With r2SCAN on HSE06 geometries, we obtain for a vanadium-on-Ge substitution in rutile GeO2 (Q = -1, S = 1, pseudo-D2h symmetry) a total net spin on germanium atoms of 0.05 electrons, a total net spin on oxygen atoms of 0.16 electrons and a total net spin on vanadium atoms of 1.79 electrons.